Crystal & Space group & System & Functional & Result \\
\hline
B2 PdCu & Pm-3m & - & DFT (r2SCAN) & mass per unit volume 10.67 g/cm3; signed distance to the hull of all other phases (positive above) -15 meV per atom; atomization energy per atom 4.12 eV atom⁻¹; Fermi-level density of states 0.55 per eV per atom \\
VW intermetallic & Fd$\bar{3}$m, no. 227 & - & DFT (r2SCAN) & V/N 14.6 Å^3/atom \\
Na2MgSc2Te5 & P3m1 & (0001) surface & r²SCAN+rVV10 & surface energy σ 0.51 J/m^2 \\
manganese iron oxide MnFeO$_3$ & P$\bar{1}$, no. 2 & - & r²SCAN+U & largest site-resolved magnetic moment 3.88 μ_B; spontaneous magnetization 0.23 T; FM stabilisation energy against the most favourable competing order -147 meV per magnetic atom \\
GaSiBO5 & P21/c & - & r²SCAN+rVV10 & mass per unit volume 3.42 g/cm3; signed distance to the hull of all other phases (positive above) 67 meV per atom; atomization energy per atom 6.13 eV atom⁻¹ \\
titanium chromium iron nitride Ti$_6$CrFe$_5$N$_2$ & P4mm, no. 99 & - & DFT (r2SCAN) & shear modulus 95 GPa; tensile modulus 234 GPa \\
Pd4Cu5 & P-3m1 & no spin & DFT (r2SCAN) & mass per unit volume 10.49 g/cm3; atomization energy per atom 4.09 eV atom⁻¹; Fermi-level density of states 0.336 per eV per atom \\
scandium selenide Sc$_2$Se$_3$ & Fddd, no. 70 & - & DFT (r2SCAN) & bulk modulus B$_0$ 52 GPa \\
(KrF$_2$)$_2$·HF & Cm, no. 8 & - & r²SCAN+rVV10 & net spin moment 0.00 μB/atom \\
Sr2YBiSe5 & Cm & - & DFT (r2SCAN) & V/N 31.4 Å^3/atom \\
nickel palladium oxide Ni$_5$PdO$_8$ & Pmmm, no. 47 & - & DFT (r2SCAN) & bulk modulus B$_0$ 155 GPa \\
ZrNiCu$_2$ intermetallic & C2, no. 5 & - & DFT (r2SCAN) & mass per unit volume 8.37 g/cm3; signed distance to the hull of all other phases (positive above) 51 meV per atom; atomization energy per atom 4.76 eV atom⁻¹; Fermi-level density of states 0.45 per eV per atom \\